Simulation summary

compound; case; method; remark; change in ionisation energy from the bare film (from the bulk band edge, mean of both faces) [eV]
free-standing (101) slab of polar orthorhombic (Pca21) ZrO2 with 8 cation layers; polar axis c, with 1 × (OH⁻ added on the positive face and H⁺ added on the negative face) per 37 Å² cell; HSE06 on r²SCAN+rVV10 geometries; "not checked against measurements; the bare film is only metastable; sensitive to the arrangement of H"; -0.61